DFT results

With r²SCAN+rVV10, we obtain for monoclinic C9H11N3O4 (P21, #4) a mean Bader basin volume (C) of 8.5 Å³, a mean Bader basin volume (H) of 4.1 Å³, a mean Bader basin volume (O) of 17.2 Å³ and a mean Bader basin volume (N) of 14.5 Å³. Calculations on Na2Fe2OSe2 (I4/mmm) with r²SCAN yield an electron mass (in the ab plane) of 3.6 m_e and an electron mass (along c) of 11 m_e. With r²SCAN, we obtain for Y3TaO7 (P-1) a shear modulus of 88.0 GPa, a Young's modulus of 224 GPa, a Poisson ratio of 0.27, a density of 6.37 g/cm³, a hydrostatic bulk modulus of 163 GPa and a universal anisotropy index of 0.22. With r²SCAN, we obtain for Hf2ZrIr2In3 (Amm2) a volume of 19.9 Å³ per atom.